First-principles data

MEAM (force field) run on hcp Rh, uniaxial strain ∥ [11-20]: +1.6% finished: energy relative to the unstrained cell = 4.376 meV/atom, uniaxial stress, positive in tension = 6.244 GPa
PBE run on HfZr2NbO8 (space group Pmm2), uniaxially strained by +1.6% along [001], zero transverse strain finished: energy relative to the unstrained cell = 1.926 meV/atom, uniaxial stress, positive in tension = 3.621 GPa
PBE run on GeSb2Se2Te2, 2D form, strained +2.4% along both in-plane axes finished: energy relative to the unstrained cell = 8.270 meV/atom, mean in-plane stress, positive in tension = 2.468 N/m
Stillinger-Weber (force field) run on Hg2ZnTe3 (space group Imm2), +2% uniaxial strain along [010] finished: energy relative to the unstrained cell = 1.763 meV/atom, uniaxial stress, positive in tension = 0.910 GPa
RPBE run on GaSb (space group I-4m2), uniaxial strain ∥ [110]: -2.25% (remark: doubtful) finished: energy relative to the unstrained cell = 3.610 meV/atom
PBEsol run on SiGe (space group Cc), -3% biaxial strain in the (010) plane (remark: doubtful) finished: energy relative to the unstrained cell = 22.42 meV/atom
PET-MAD-S 1.6 (machine-learned potential) run on ordered Sn0.5Si0.5O2 (space group Pmn21), (001) in-plane biaxial strain of +1.2% finished: energy relative to the unstrained cell = 3.590 meV/atom, mean in-plane stress, positive in tension = 4.839 GPa
GFN1-xTB (tight binding) run on hexagonal-diamond Ge (space group P63/mmc), +1% uniaxial strain along [11-20] finished: energy relative to the unstrained cell = 0.635 meV/atom, uniaxial stress, positive in tension = 0.854 GPa
GFN1-xTB (tight binding) run on Ti2NbVN4 (space group C2/m), +3.6% (001) biaxial strain, out-of-plane dimension fixed finished: energy relative to the unstrained cell = 35.62 meV/atom, mean in-plane stress, positive in tension = 16.42 GPa
CHGNet 0.3.0 (machine-learned potential) run on NaMnSb (space group P4/nmm), uniaxial strain ∥ [110]: -2% finished: energy relative to the unstrained cell = 1.073 meV/atom, uniaxial stress, positive in tension = -0.684 GPa
MACE-MPA-0 (machine-learned potential) run on Ag3Zn3CdSn (space group Pmm2), +1.6% (100) biaxial strain, out-of-plane dimension fixed finished: energy relative to the unstrained cell = 4.171 meV/atom, mean in-plane stress, positive in tension = 2.072 GPa
r2SCAN run on GeSi2 (space group Imm2), (001) in-plane biaxial strain of +1.6% finished: energy relative to the unstrained cell = 5.437 meV/atom, mean in-plane stress, positive in tension = 2.636 GPa
MACE-MPA-0 (machine-learned potential) run on YScIn2N4 (space group R-3m), uniaxially strained by -4.5% along [11-20], zero transverse strain finished: energy relative to the unstrained cell = 27.15 meV/atom, uniaxial stress, positive in tension = -15.85 GPa
CHGNet 0.3.0 (machine-learned potential) run on MnCoNi2 (space group Pmmm), uniaxially strained by +1% along [001], zero transverse strain finished: energy relative to the unstrained cell = 0.936 meV/atom, uniaxial stress, positive in tension = 2.431 GPa
PBE run on Fe3PtNi3 (space group R3m), (0001) in-plane biaxial strain of +1.2% (remark: doubtful) finished: energy relative to the unstrained cell = 3.707 meV/atom
PBE run on Mo3IrO8 (space group R-3), -2.4% biaxial strain in the (0001) plane, other dimensions held (remark: doubtful) finished: energy relative to the unstrained cell = 24.84 meV/atom